MnAu8Cu2 [C2/m] (+0.75% biaxial strain in the (100) plane) was studied in HSEsol, where its electronic DOS in a window of about ±0.4 eV centered on the Fermi energy equals 0.243 states/eV per atom, its electron spin polarization in an energy window around EF equals -1.78 % and its maximum atom-resolved spin moment equals 4.479 μ_B.